crystal; space group; theory; result
MgIrBr6; #12; r2SCAN+rVV10; volume per atom 28.3 Å³/atom
ScCuGe; #186; r²SCAN; "imaginary part of the interband dielectric function at 3 eV 13; imaginary part of the interband dielectric function at 5 eV 12"
ZnScInS4; #74; r²SCAN; "EFG tensor eigenvalue Vzz for Zn -0.44 ×10²¹ V/m²; ηQ(Zn) 0.82; modulus of the zinc nuclear quadrupole coupling e²Qq/h 1.29 MHz; max. NQR freq. (Zn) 0.352 MHz; EFG tensor eigenvalue Vzz for Sc 0.82 ×10²¹ V/m²; ηQ(Sc) 0.44"
Ca6Au5P; #65; r²SCAN; "mean Bader atomic volume of calcium 13.7 Å³; mean Bader atomic volume of gold 32.5 Å³; mean Bader atomic volume of phosphorus 33.4 Å³"
LaPdZn11; C2/m; r²SCAN; "absorption cross section per particle volume (C_abs/V) for a small sphere immersed in water, 400 to 700 nm 13 μm²/μm³; absorption cross section per particle volume (C_abs/V) for a small sphere immersed in water, 700 to 1350 nm 3.6 μm²/μm³"
C18H8N5S2; #11; r2SCAN+rVV10; "width of the energy range where the principal components of Re ε differ in sign 0.31 eV; ⟨ε2^inter⟩ (800–2500 nm) 2.4"
K2RhPu3O12; #1; r2SCAN+U; "size of the spin moment per rhodium atom with spin-orbit interaction included 0.15 μB; size of the spin moment per oxygen atom with spin-orbit interaction included 0.10 μB; total ms (with SOC) 4.79 μB per formula unit"
Y2IrPd; #123; r²SCAN; "number of electrons in occupied 4d states per Y atom 2.0; occupied Y 4d band center relative to the Fermi level -2.81 eV; number of electrons in occupied 5d states per Ir atom 8.0; occupied Ir 5d band center relative to the Fermi level -2.67 eV; number of electrons in occupied 4d states per Pd atom 9.3; occupied Pd 4d band center relative to the Fermi level -3.46 eV"
Mn3Pd4Ag; #47; r²SCAN; N(EF) 0.21 per eV per atom
YNiAl; #189; r²SCAN; volume per atom 18.1 Å³/atom
Li3GaRh2O6; #12; r2SCAN shifted to the HSE06 gap; "static refractive index n(0) 2.18; high-frequency dielectric constant 4.74; index of refraction at 589 nm 2.24; double refraction at long wavelengths 0.197; birefringence Δn at 589 nm 0.222; Abbe value 24"
CsHSeO3; #2; r²SCAN; "average partial charge on cesium by Bader partitioning 0.90 e; average partial charge on hydrogen by Bader partitioning 0.63 e; average partial charge on selenium by Bader partitioning 1.99 e; average partial charge on oxygen by Bader partitioning -1.17 e"
RbAgThTe3; #63; r2SCAN+rVV10; "electron m* (∥ a) 0.47 mₑ; electron effective mass along b 1.5 mₑ; electron effective mass along the c axis 2.3 mₑ"
La6Fe9Al4As; #140; r²SCAN; "mean Bader atomic volume of lanthanum 27.4 Å³; mean Bader atomic volume of iron 15.1 Å³; mean Bader atomic volume of aluminum 17.5 Å³; mean Bader atomic volume of arsenic 35.1 Å³"
LiV2O6H; #15; r²SCAN; "mean Bader atomic volume of lithium 3.2 Å³; mean Bader atomic volume of vanadium 7.4 Å³; mean Bader atomic volume of oxygen 16.7 Å³; mean Bader atomic volume of hydrogen 1.2 Å³"
La3Ga; #221; r²SCAN; "imaginary part of the interband dielectric function at 0.5 eV 55; imaginary part of the interband dielectric function at 0.75 eV 40; imaginary part of the interband dielectric function at 1 eV 49; imaginary part of the interband dielectric function at 1.25 eV 43; imaginary part of the interband dielectric function at 1.5 eV 35; imaginary part of the interband dielectric function at 2 eV 30"